Relaxed structures from a DFT study of P on O's site in HfZrO4 (P-1)

They can include metastable forms and reference structures, such as a clean host or a free molecule. Learned potentials proposed many of the starting structures, and made any amorphous part.

A periodic cell (Hf12O47PZr12, charge +1), relaxed in r2SCAN with forces of up to 0.46 eV/Å left:
72
Lattice="-6.0065 5.1987 -5.2178 -6.0416 -5.2094 -5.2139 -3.3502 0.0228 10.493" pbc="T T T"
O -8.45 -0.767 -7.035
Zr -10.256 0.158 -6.69
Hf -7.378 -2.403 -6.319
Hf -7.393 2.828 -6.306
O -9.119 1.751 -6.093
O -10.892 -1.259 -5.295
O -6.385 -3.887 -5.113
O -6.294 1.247 -5.094
O -11.397 1.279 -5.07
O -8.127 -1.731 -4.415
O -8.131 3.457 -4.396
Hf -4.831 -2.702 -4.169
Hf -9.827 -2.809 -4.105
Hf -4.795 2.319 -4.09
Hf -9.844 2.41 -4.11
Zr -6.979 -0.215 -3.671
Zr -12.024 -0.21 -3.643
O -8.695 0.882 -3.403
O -10.446 -1.347 -2.666
O -5.375 -1.321 -2.695
O -5.331 3.818 -2.682
O -5.717 -3.824 -2.501
O -5.862 1.348 -2.471
O -10.985 1.357 -2.405
O -12.814 -1.002 -1.83
O -7.666 -0.883 -1.751
O -2.513 -0.824 -1.758
O -7.61 4.356 -1.784
Zr -4.251 0.232 -1.488
Zr -9.356 0.254 -1.462
Zr -14.481 0.199 -1.419
Hf -6.45 2.834 -1.063
Hf -6.463 -2.384 -1.043
O -8.173 -3.475 -0.753
O -8.14 1.769 -0.782
O -3.096 1.812 -0.843
O -4.906 -1.266 -0.087
O -10.032 -1.266 -0.029
O -5.365 1.291 0.155
O -10.366 1.363 0.182
P -12.998 0.038 0.727
O -7.172 3.511 0.799
O -7.203 -1.734 0.864
O -12.499 -1.632 1.002
Hf -8.859 2.479 1.137
Hf -8.904 -2.858 1.16
Zr -0.89 -0.213 1.509
Zr -6.025 -0.206 1.562
Zr -10.802 -0.129 1.626
O -2.621 0.89 1.806
O -7.754 -4.334 1.877
O -7.765 0.888 1.859
O -4.442 -1.354 2.533
O -9.442 -1.412 2.62
O -9.574 3.878 2.554
O -10.116 -3.848 2.766
O -10.006 1.397 2.809
O -4.922 1.387 2.769
O -6.663 -0.773 3.555
Zr -3.337 0.233 3.737
Zr -8.402 0.26 3.819
Hf -5.58 -2.378 4.219
Hf -5.526 2.813 4.166
O -7.411 -3.243 4.404
O -7.26 1.778 4.536
O -9.151 -1.238 5.21
O -4.018 -1.223 5.17
O -9.218 3.87 5.167
O -4.484 1.326 5.387
O -6.309 -1.857 6.207
Zr -5.147 -0.19 6.802
O -6.911 0.868 7.051

A periodic cell (Hf12O47PZr12, charge +2, atomic moments summing to 0.7 μB), relaxed in r2SCAN with forces of up to 0.25 eV/Å left:
72
Lattice="-6.0065 5.1987 -5.2178 -6.0416 -5.2094 -5.2139 -3.3502 0.0228 10.493" pbc="T T T"
O -8.599 -0.833 -7.094
Zr -10.415 0.055 -6.674
Hf -7.455 -2.406 -6.352
O -9.09 1.716 -6.305
O -10.974 -1.328 -5.288
O -6.4 -3.931 -5.16
O -11.348 1.245 -5.106
O -6.233 1.3 -5.089
O -8.108 3.373 -4.463
O -8.136 -1.747 -4.431
Hf -4.978 -2.729 -4.221
Hf -9.844 -2.843 -4.102
Hf -9.87 2.421 -4.094
Zr -6.983 -0.175 -3.712
Zr -12.07 -0.248 -3.647
O -8.717 0.866 -3.475
O -10.48 -1.374 -2.701
O -5.414 -1.331 -2.73
O -5.309 3.851 -2.718
O -5.798 -3.91 -2.566
O -5.845 1.36 -2.494
O -10.981 1.345 -2.444
O -12.792 -0.921 -1.773
O -7.688 -0.894 -1.809
O -7.638 4.276 -1.819
O -2.431 -0.73 -1.688
Zr -14.504 0.226 -1.458
Zr -9.392 0.197 -1.502
Zr -4.243 0.221 -1.505
Hf -6.495 -2.386 -1.093
Hf -6.505 2.759 -1.062
O -8.154 -3.536 -0.78
O -8.205 1.706 -0.773
O -3.132 1.815 -0.834
O -10 -1.308 -0.092
O -4.882 -1.322 -0.128
O -5.375 1.248 0.132
O -10.502 1.252 0.2
O -7.216 -1.74 0.77
O -12.364 -1.639 0.848
O -7.241 3.483 0.809
Hf -8.912 -2.851 1.103
Hf -8.895 2.366 1.149
Zr -0.963 -0.266 1.488
Zr -6.014 -0.247 1.523
Zr -11.013 -0.296 1.556
O -2.65 0.841 1.789
O -7.669 0.88 1.838
O -7.72 -4.27 1.903
O -9.567 -1.389 2.523
O -4.423 -1.383 2.522
P -12.249 2.097 2.482
O -9.509 3.856 2.548
O -10.075 -3.843 2.752
O -9.849 1.279 2.826
O -4.923 1.33 2.772
O -6.761 -0.997 3.412
Zr -3.36 0.19 3.742
Zr -8.38 0.217 3.782
Hf -5.597 -2.435 4.205
Hf -5.55 2.816 4.166
Hf -10.567 2.854 4.164
O -7.229 1.722 4.511
O -7.269 -3.603 4.677
O -9.222 -1.248 5.118
O -4.072 -1.315 5.166
O -9.087 3.964 5.181
O -4.452 1.267 5.381
O -6.478 -1.668 6.043
Hf -8.014 2.398 6.374
Zr -5.131 -0.197 6.814
O -6.853 0.907 7.083

A periodic cell (Hf12O47PZr12, charge +4, atomic moments summing to 0.7 μB), relaxed in r2SCAN with forces of up to 0.48 eV/Å left:
72
Lattice="-6.0065 5.1987 -5.2178 -6.0416 -5.2094 -5.2139 -3.3502 0.0228 10.493" pbc="T T T"
O -8.597 -1.066 -7.288
Zr -10.263 0.165 -6.775
Hf -7.37 -2.389 -6.32
Hf -7.431 2.784 -6.327
O -9.033 1.603 -6.004
O -10.906 -1.288 -5.356
O -6.23 -3.921 -5.182
O -6.25 1.223 -5.105
O -11.383 1.257 -5.099
O -8.17 -1.66 -4.527
O -8.128 3.464 -4.457
Hf -9.812 -2.834 -4.166
Hf -4.754 -2.753 -4.088
Hf -4.875 2.307 -4.111
Hf -9.806 2.365 -4.128
Zr -6.963 -0.255 -3.692
Zr -11.997 -0.162 -3.712
O -8.632 0.898 -3.346
O -5.288 3.843 -2.801
O -10.512 -1.373 -2.709
O -5.359 -1.35 -2.712
O -5.792 -3.87 -2.514
O -10.943 1.336 -2.455
O -5.853 1.341 -2.488
O -2.55 -0.924 -1.884
O -7.702 -0.972 -1.817
O -7.579 4.282 -1.824
O -12.696 -0.776 -1.508
Zr -9.33 0.214 -1.481
Zr -4.235 0.22 -1.504
Hf -6.459 -2.41 -1.07
Hf -6.429 2.798 -1.06
O -2.993 1.671 -0.781
O -8.15 -3.524 -0.727
O -8.111 1.702 -0.728
O -4.893 -1.307 -0.119
O -10.137 -1.354 0.009
P -12.737 -0.039 -0.008
O -5.342 1.27 0.117
O -10.41 1.302 0.162
O -7.232 -1.72 0.803
O -7.158 3.509 0.883
Hf -8.904 -2.827 1.105
Hf -8.83 2.41 1.118
Zr -5.999 -0.253 1.503
Zr -0.907 -0.224 1.474
Zr -10.866 -0.116 1.71
O -2.544 0.935 1.824
O -12.806 0.959 1.816
O -7.761 -4.319 1.93
O -7.679 0.914 1.912
O -4.403 -1.37 2.501
O -9.612 3.871 2.477
O -9.434 -1.346 2.607
O -10.171 -3.807 2.688
O -4.863 1.302 2.694
O -9.961 1.371 2.813
O -6.698 -0.919 3.461
Zr -8.802 -5.025 3.6
Zr -3.253 0.185 3.7
Zr -8.342 0.231 3.81
Hf -5.438 -2.347 4.144
Hf -5.394 2.648 4.054
O -7.102 -3.769 4.591
O -7.181 1.886 4.585
O -3.972 -1.28 5.118
O -9.21 3.884 5.094
O -9.115 -1.293 5.17
O -4.472 1.27 5.309
O -6.385 -1.712 5.967
Zr -5.231 -0.216 6.695
O -6.87 0.994 7.059

A periodic cell (Hf12O47PZr12, charge +3), relaxed in r2SCAN with forces of up to 0.39 eV/Å left:
72
Lattice="-6.0065 5.1987 -5.2178 -6.0416 -5.2094 -5.2139 -3.3502 0.0228 10.493" pbc="T T T"
O -8.597 -1.078 -7.302
Zr -10.261 0.155 -6.777
Hf -7.356 -2.404 -6.341
Hf -7.463 2.773 -6.349
O -9.045 1.574 -5.977
O -10.899 -1.294 -5.362
O -6.247 -3.923 -5.164
O -6.247 1.191 -5.105
O -11.399 1.253 -5.092
O -8.164 -1.668 -4.534
O -8.175 3.473 -4.456
Hf -9.81 -2.831 -4.172
Hf -4.882 2.312 -4.133
Hf -9.82 2.356 -4.117
Zr -6.961 -0.268 -3.698
Zr -12.01 -0.164 -3.688
O -8.621 0.897 -3.344
O -5.3 3.84 -2.81
O -10.483 -1.37 -2.716
O -5.357 -1.357 -2.726
O -5.782 -3.876 -2.517
O -5.853 1.34 -2.494
O -10.924 1.344 -2.449
O -2.572 -0.932 -1.89
O -7.69 -0.968 -1.812
O -7.587 4.288 -1.828
O -12.694 -0.793 -1.565
Zr -9.325 0.223 -1.474
Zr -4.241 0.224 -1.515
Hf -6.456 -2.416 -1.071
Hf -6.429 2.806 -1.068
O -2.995 1.667 -0.786
O -8.154 -3.519 -0.729
O -8.097 1.706 -0.732
O -4.9 -1.307 -0.125
O -10.105 -1.342 -0.008
P -12.844 -0.06 0.049
O -5.341 1.269 0.115
O -10.374 1.327 0.168
O -7.226 -1.724 0.81
O -7.149 3.506 0.869
Hf -8.901 -2.837 1.127
Hf -8.831 2.421 1.129
Zr -5.999 -0.252 1.506
Zr -0.915 -0.236 1.457
Zr -10.889 -0.11 1.664
O -2.55 0.936 1.823
O -7.757 -4.325 1.922
O -7.677 0.919 1.908
O -12.77 0.99 1.85
O -4.411 -1.36 2.501
O -9.614 3.866 2.482
O -9.439 -1.342 2.593
O -10.142 -3.819 2.712
O -4.87 1.32 2.702
O -9.964 1.366 2.812
O -6.698 -0.911 3.461
Zr -8.722 -5.074 3.679
Zr -3.262 0.199 3.702
Zr -8.351 0.229 3.803
Hf -5.397 2.697 4.053
Hf -5.442 -2.346 4.162
O -7.043 -3.717 4.587
O -7.184 1.891 4.58
O -3.962 -1.258 5.123
O -9.309 3.811 5.085
O -9.108 -1.31 5.154
O -4.477 1.295 5.319
O -6.375 -1.681 5.981
Hf -8.088 -2.744 6.386
Zr -5.202 -0.193 6.713
O -6.864 1.012 7.062

A periodic cell (Hf12O47PZr12, charge +2, atomic moments summing to 0.7 μB), relaxed in r2SCAN with forces of up to 0.38 eV/Å left:
72
Lattice="-6.0065 5.1987 -5.2178 -6.0416 -5.2094 -5.2139 -3.3502 0.0228 10.493" pbc="T T T"
O -8.513 -0.991 -7.196
Zr -10.254 0.144 -6.717
Hf -7.419 2.815 -6.35
Hf -7.338 -2.425 -6.333
O -9.063 1.643 -6.059
O -10.893 -1.299 -5.339
O -6.29 -3.932 -5.127
O -11.388 1.243 -5.1
O -6.25 1.228 -5.107
O -8.134 -1.71 -4.488
O -8.164 3.458 -4.443
Hf -9.803 -2.839 -4.161
Hf -4.834 2.314 -4.123
Hf -9.835 2.369 -4.128
Zr -6.955 -0.254 -3.7
Zr -12.012 -0.219 -3.674
O -8.649 0.881 -3.39
O -5.303 3.833 -2.756
O -10.427 -1.373 -2.709
O -5.346 -1.351 -2.748
O -5.726 -3.873 -2.525
O -10.954 1.329 -2.45
O -5.85 1.337 -2.497
O -2.544 -0.888 -1.853
O -7.659 -0.929 -1.792
O -7.601 4.301 -1.816
O -12.75 -0.956 -1.74
Zr -14.527 0.204 -1.481
Zr -9.338 0.231 -1.492
Zr -4.238 0.221 -1.521
Hf -6.443 -2.417 -1.092
Hf -6.446 2.801 -1.074
O -8.157 -3.505 -0.772
O -8.133 1.725 -0.769
O -3.015 1.704 -0.806
O -4.894 -1.303 -0.135
O -10.057 -1.329 -0.025
O -5.346 1.267 0.112
O -10.42 1.306 0.158
P -12.983 -0.394 0.491
O -7.192 -1.753 0.824
O -7.157 3.477 0.814
Hf -8.875 -2.864 1.12
Hf -8.867 2.455 1.109
Zr -6.013 -0.232 1.51
Zr -0.923 -0.237 1.474
Zr -10.79 -0.157 1.653
O -12.814 0.783 1.721
O -7.745 -4.369 1.837
O -2.582 0.899 1.808
O -7.731 0.9 1.861
O -4.434 -1.373 2.49
O -9.573 3.882 2.502
O -9.399 -1.363 2.587
O -10.091 -3.824 2.727
O -4.886 1.345 2.702
O -9.985 1.387 2.8
O -6.638 -0.771 3.507
Zr -3.304 0.193 3.71
Zr -8.346 0.266 3.805
Hf -5.42 2.746 4.059
Hf -5.557 -2.383 4.159
O -7.343 -3.314 4.358
O -7.193 1.847 4.576
O -3.982 -1.259 5.128
O -9.289 3.854 5.106
O -9.124 -1.265 5.164
O -4.467 1.3 5.332
O -6.313 -1.752 6.085
Hf -8.087 -2.724 6.29
Zr -5.138 -0.191 6.748
O -6.844 0.997 7.065

A periodic cell (Hf24O95PZr24, charge +2, atomic moments summing to 0.7 μB), relaxed in r2SCAN with forces of up to 0.16 eV/Å left:
144
Lattice="4.2063 -10.4216 -5.2528 -4.2767 -10.3946 5.2606 -6.9153 -0.0147 -10.4522" pbc="T T T"
Zr -3.667 -10.647 -14.208
O -2.402 -9.062 -12.997
O -4.314 -11.265 -12.264
O -4.293 -6.054 -12.248
Zr -0.923 -10.235 -11.963
Hf -3.176 -12.793 -11.55
Hf -3.133 -7.6 -11.565
O -4.89 -13.848 -11.282
O -4.844 -8.668 -11.269
O -6.746 -16.892 -10.554
O -6.71 -11.682 -10.556
O -1.583 -11.683 -10.6
O -6.69 -6.48 -10.564
O -2.046 -9.133 -10.365
O -3.9 -12.143 -9.66
O -3.896 -6.918 -9.67
O -3.907 -17.411 -9.608
Hf -5.704 -18.343 -9.42
Hf -5.61 -13.222 -9.39
Hf -5.606 -8.006 -9.367
Hf -0.489 -8.018 -9.392
Hf -5.763 -2.882 -9.353
Zr -2.72 -15.833 -8.951
Zr -7.891 -15.824 -8.933
Zr -7.838 -10.617 -8.926
Zr -2.716 -10.623 -8.938
Zr -7.86 -5.453 -8.911
Zr -2.708 -5.415 -8.947
O -4.461 -14.756 -8.68
O 0.671 -9.521 -8.689
O -4.443 -9.519 -8.645
O -4.393 -4.19 -8.633
O -6.298 -16.949 -7.965
O -1.147 -11.763 -7.975
O -1.121 -6.555 -7.984
O -6.23 -1.353 -7.978
O -6.24 -11.769 -7.942
O -6.239 -6.553 -7.949
O -6.745 -14.256 -7.742
O -1.64 -14.263 -7.742
O -6.754 -9.056 -7.691
O -1.627 -9.043 -7.743
O -6.763 -3.844 -7.724
O 1.651 -11.291 -7.076
O -3.442 -16.488 -7.021
O -8.566 -11.354 -6.994
O -3.449 -11.284 -7.02
O -3.434 -6.066 -7.05
O -8.52 -6.02 -6.965
Zr -5.152 -15.414 -6.75
Zr -0.053 -10.176 -6.763
Zr -5.145 -10.158 -6.738
Zr -5.147 -4.958 -6.737
Hf -7.298 -12.866 -6.391
Hf -2.272 -17.987 -6.292
Hf -2.263 -12.797 -6.326
Hf -7.381 -7.575 -6.298
Hf -2.236 -7.568 -6.338
O -3.985 -19.12 -6.075
O -9.161 -8.526 -6.093
O -4 -13.87 -6.038
O 1.098 -13.89 -6.028
O 1.147 -8.666 -6.047
O -3.947 -8.642 -6.039
O -3.933 -3.482 -6.001
O -9.066 -13.785 -5.889
O -0.714 -11.68 -5.353
O -0.67 -6.465 -5.351
O -5.843 -16.882 -5.342
O -0.705 -16.894 -5.33
O -5.884 -11.725 -5.273
O -5.805 -6.45 -5.321
O -6.329 -14.31 -5.107
O -1.214 -14.339 -5.119
O -6.224 -9.097 -5.085
O -1.171 -9.111 -5.12
O -6.276 -3.899 -5.111
O -1.132 -3.906 -5.113
P -8.82 -10.797 -4.736
O -3.013 -1.69 -4.469
O -3.045 -17.35 -4.43
O -3.017 -12.143 -4.42
O 2.045 -12.146 -4.427
O -2.977 -6.903 -4.433
O 2.121 -6.924 -4.439
Hf -4.692 -13.256 -4.125
Hf 0.356 -13.226 -4.136
Hf -4.663 -7.955 -4.138
Hf 0.396 -7.997 -4.15
Hf -4.699 -2.811 -4.127
Zr -1.828 -15.839 -3.704
Zr -1.819 -10.616 -3.717
Zr -1.786 -5.393 -3.695
Zr -6.597 -10.555 -3.586
O -8.639 -9.634 -3.523
O -3.563 -14.753 -3.423
O 1.541 -14.746 -3.442
O -3.573 -9.537 -3.424
O 1.574 -9.505 -3.439
O -3.515 -4.291 -3.402
O -0.247 -16.958 -2.714
O -5.237 -11.792 -2.664
O -0.24 -11.748 -2.728
O -5.347 -6.545 -2.708
O -0.194 -6.52 -2.723
O -0.791 -19.44 -2.498
O -5.87 -14.246 -2.483
O -0.757 -14.247 -2.495
O -0.727 -9.02 -2.5
O -0.694 -3.832 -2.494
O -5.807 -9.022 -2.433
O -7.667 -11.353 -1.918
O -2.566 -16.481 -1.789
O -2.503 -11.251 -1.769
O -2.521 -6.066 -1.784
Zr -4.281 -15.373 -1.494
Zr 0.837 -15.372 -1.528
Zr 0.853 -10.166 -1.519
Zr -4.268 -4.979 -1.5
Zr 0.899 -4.951 -1.509
Zr -4.185 -10.161 -1.434
Hf -1.417 -17.998 -1.087
Hf -1.362 -12.786 -1.073
Hf -1.335 -7.56 -1.08
Hf -1.432 -2.387 -1.127
Hf -6.496 -12.8 -1.048
O -3.087 -13.855 -0.782
O -3.046 -8.637 -0.768
O 0.039 -1.348 -0.158
O -4.939 -11.66 -0.082
O -0.339 -19.519 0.118
O -0.279 -14.321 0.116
O -0.253 -9.111 0.124
O -0.278 -3.948 0.115
O -5.381 -9.102 0.15
O -2.119 -12.119 0.822
O -2.095 -6.95 0.844
Hf -3.844 -13.178 1.112
Hf -3.824 -8.005 1.137
Zr -6.079 -10.592 1.536
O -2.666 -9.541 1.823
O -2.652 -14.662 1.867
O -4.508 -11.728 2.506
Zr -3.43 -10.186 3.733

A periodic cell (Hf12O47PZr12, charge +5), relaxed in r2SCAN with forces of up to 0.38 eV/Å left:
72
Lattice="-6.0065 5.1987 -5.2178 -6.0416 -5.2094 -5.2139 -3.3502 0.0228 10.493" pbc="T T T"
O -8.66 -1.14 -7.233
Zr -10.283 0.2 -6.762
Hf -7.356 -2.42 -6.265
Hf -7.408 2.787 -6.315
O -8.982 1.582 -5.942
O -10.947 -1.301 -5.351
O -6.233 -3.912 -5.162
O -11.369 1.266 -5.132
O -6.23 1.251 -5.126
O -8.176 -1.657 -4.508
O -8.088 3.479 -4.462
Hf -9.813 -2.845 -4.16
Hf -4.856 2.33 -4.105
Hf -9.787 2.388 -4.145
Hf -4.727 -2.771 -4.048
Zr -6.924 -0.259 -3.712
Zr -11.972 -0.138 -3.738
O -8.6 0.911 -3.343
O -5.298 3.841 -2.777
O -10.486 -1.37 -2.708
O -5.351 -1.353 -2.703
O -10.946 1.388 -2.55
O -5.821 -3.873 -2.502
O -5.865 1.342 -2.494
O -2.557 -0.953 -1.893
O -7.688 -0.97 -1.829
O -7.589 4.263 -1.794
Zr -9.311 0.168 -1.579
O -12.552 -0.682 -1.513
Zr -4.231 0.214 -1.512
Hf -6.466 -2.413 -1.066
Hf -6.445 2.774 -1.063
O -8.162 -3.518 -0.717
O -2.979 1.628 -0.742
O -8.254 1.694 -0.671
P -12.306 0.197 -0.221
O -4.89 -1.305 -0.118
O -10.869 1.032 -0.09
O -10.178 -1.403 0.07
O -5.364 1.271 0.099
O -7.237 -1.722 0.809
O -7.144 3.482 0.944
Hf -8.908 -2.831 1.112
Hf -8.777 2.453 1.161
Zr -6.009 -0.232 1.482
Zr -0.885 -0.211 1.492
Zr -10.97 -0.201 1.847
O -7.753 -4.334 1.928
O -7.684 0.921 1.915
O -2.535 0.934 1.855
O -12.76 1.075 1.979
O -4.403 -1.329 2.489
O -9.595 3.879 2.5
O -10.164 -3.823 2.706
O -9.458 -1.355 2.659
O -4.863 1.303 2.679
O -9.992 1.367 2.741
O -6.717 -0.879 3.432
Zr -8.793 -5.008 3.612
Zr -3.249 0.174 3.701
Zr -8.364 0.241 3.797
Hf -5.475 -2.279 4.051
Hf -5.384 2.61 4.066
O -7.186 -3.765 4.583
O -7.184 1.926 4.57
O -3.99 -1.386 5.118
O -9.114 3.936 5.112
O -9.11 -1.277 5.194
O -4.469 1.205 5.3
O -6.393 -1.703 5.915
Zr -5.245 -0.246 6.7
O -6.864 0.996 7.057

A periodic cell (Hf24O95PZr24, charge +4, atomic moments summing to 0.7 μB), relaxed in r2SCAN with forces of up to 0.11 eV/Å left:
144
Lattice="4.2063 -10.4216 -5.2528 -4.2767 -10.3946 5.2606 -6.9153 -0.0147 -10.4522" pbc="T T T"
Zr -3.66 -10.643 -14.199
O -2.476 -9.069 -12.984
O -4.319 -11.285 -12.277
O -4.294 -6.039 -12.227
Zr -0.936 -10.222 -12.012
Hf -3.182 -12.802 -11.55
Hf -3.153 -7.603 -11.534
O -4.875 -13.902 -11.258
O -4.863 -8.672 -11.255
O -1.602 -11.692 -10.618
O -6.7 -6.488 -10.556
O -6.728 -16.925 -10.547
O -6.716 -11.686 -10.549
O -2.057 -9.133 -10.369
O -3.956 -17.358 -9.713
O -3.92 -12.143 -9.669
O -3.903 -6.927 -9.653
Hf -5.606 -13.238 -9.388
Hf -5.599 -8.013 -9.364
Hf -0.504 -8.025 -9.386
Hf -5.7 -18.352 -9.302
Hf -5.802 -2.891 -9.337
Zr -2.729 -15.844 -8.955
Zr -2.713 -10.633 -8.95
Zr -7.89 -15.834 -8.923
Zr -7.822 -10.57 -8.944
Zr -7.875 -5.484 -8.912
Zr -2.703 -5.427 -8.938
O -4.446 -14.75 -8.653
O 0.654 -9.52 -8.664
O -4.459 -9.541 -8.638
O -4.397 -4.177 -8.642
O -1.154 -11.772 -7.973
O -1.121 -6.556 -7.971
O -6.226 -1.357 -8.016
O -6.301 -16.968 -7.927
O -6.333 -11.783 -7.931
O -6.231 -6.549 -7.937
O -6.722 -14.301 -7.74
O -1.653 -14.279 -7.738
O -6.754 -9.053 -7.683
O -1.639 -9.054 -7.737
O -6.781 -3.864 -7.726
O -3.466 -16.551 -7.056
O 1.666 -11.3 -7.081
O -3.437 -6.075 -7.055
O -3.47 -11.317 -7.03
O -8.601 -6.203 -7.021
Zr -5.126 -15.436 -6.732
O -8.515 -11.178 -6.745
Zr -5.126 -10.178 -6.728
Zr -0.061 -10.182 -6.748
Zr -5.126 -4.942 -6.745
Hf -7.264 -12.969 -6.38
Hf -2.282 -18.009 -6.282
Hf -2.261 -12.807 -6.32
Hf -2.233 -7.575 -6.335
Hf -7.265 -7.53 -6.298
O -3.96 -19.178 -6.019
O -3.999 -13.883 -6.016
O -3.947 -8.66 -6.029
O 1.156 -8.685 -6.025
O -3.924 -3.506 -5.991
O -9.067 -13.709 -5.883
O -8.918 -8.984 -5.859
O -5.849 -16.889 -5.322
O -0.715 -16.906 -5.331
O -0.705 -11.695 -5.345
P -8.552 -10.443 -5.255
O -5.788 -6.456 -5.332
O -0.667 -6.472 -5.344
O -5.951 -11.742 -5.241
O -6.329 -14.324 -5.112
O -1.205 -14.345 -5.11
O -6.216 -9.089 -5.076
O -1.171 -9.121 -5.114
O -6.279 -3.914 -5.114
O -1.141 -3.911 -5.122
O -3.07 -1.663 -4.527
O -3.06 -17.341 -4.434
O 2.08 -12.165 -4.43
O -3.029 -12.127 -4.423
O -2.979 -6.899 -4.439
O 2.119 -6.925 -4.427
Hf -4.697 -13.235 -4.114
Hf 0.364 -13.241 -4.121
Hf -4.637 -7.976 -4.116
Hf 0.386 -8.005 -4.14
Hf -4.728 -2.82 -4.133
Zr -1.845 -15.834 -3.699
Zr -1.808 -10.628 -3.707
Zr -1.798 -5.392 -3.698
Zr -6.681 -10.522 -3.53
O 1.557 -14.754 -3.417
O -3.563 -14.732 -3.405
O -8.632 -9.462 -3.421
O -3.542 -9.528 -3.395
O 1.582 -9.508 -3.436
O -3.511 -4.268 -3.39
O -0.262 -16.967 -2.711
O -5.266 -11.771 -2.657
O -0.23 -11.76 -2.722
O -5.354 -6.558 -2.713
O -0.195 -6.51 -2.715
O -0.879 -19.42 -2.526
O -0.746 -14.255 -2.478
O -5.879 -14.247 -2.493
O -0.718 -9.025 -2.496
O -0.688 -3.819 -2.494
O -5.799 -9.042 -2.43
O -7.748 -11.446 -2.014
O -2.576 -16.468 -1.778
O -2.496 -11.277 -1.754
O -2.537 -6.083 -1.8
Zr -4.293 -15.373 -1.491
Zr 0.832 -15.402 -1.517
Zr 0.856 -10.178 -1.524
Zr -4.277 -4.989 -1.508
Zr 0.89 -4.965 -1.514
Zr -4.181 -10.189 -1.433
Hf -1.449 -17.962 -1.063
Hf -6.503 -12.814 -1.068
Hf -1.349 -12.799 -1.058
Hf -1.344 -7.561 -1.09
Hf -1.449 -2.413 -1.101
O -3.077 -13.857 -0.751
O -3.097 -3.49 -0.759
O -3.034 -8.672 -0.745
O 0.114 -1.317 -0.159
O -4.958 -11.681 -0.083
O -0.275 -19.512 0.076
O -0.281 -14.335 0.131
O -5.382 -9.121 0.145
O -0.266 -9.121 0.135
O -0.277 -3.954 0.115
O -2.119 -6.943 0.807
O -2.122 -12.089 0.905
Hf -3.843 -13.198 1.098
Hf -3.841 -7.985 1.105
Zr -6.166 -10.605 1.481
O -2.643 -14.664 1.88
O -2.682 -9.5 1.928
O -4.539 -11.721 2.485
Zr -3.718 -10.212 3.608
